compound, theory, remark, adatom binding energy relative to the free atom (negative = bound) [eV]
a single Mo adatom on Cu(110) under 1.5% of biaxial tension, GGA-PBEsol, "the same calculation in r2SCAN+rVV10 missed its lab check on metal adatoms; the adatom is metastable, as it's lower once it enters or rearranges the surface", -3.708
isolated Cu adatom on one pseudomorphic Cu layer grown on Ru(0001), GGA-PBEsol, the same calculation in r2SCAN+rVV10 missed its lab check on metal adatoms; the added element's arrangement is assumed, -3.189